Calculations on Li2SiSe3 (Imm2, orthorhombic) with DFT (r2SCAN) yield a volume per atom of 22.7 Å3/atom. Calculations on WPt5 (P2/m, monoclinic) with vdW-DF-cx yield a near-Fermi-level density of states (DOS, window half-width ≈ 0.4 eV) of 0.888 states/eV per atom. With r2SCANh, we obtain for YSc5AlN7 (R3m, rhombohedral) ([1-100] axis strained uniaxially by -3%) a calculated VBM–CBM gap of 0.92 eV. Calculations on cubic BZO with DFT-LDA yield an ε(0) of 59.1. Measurements on it find a static permittivity of 43 (ceramic, at 1 MHz).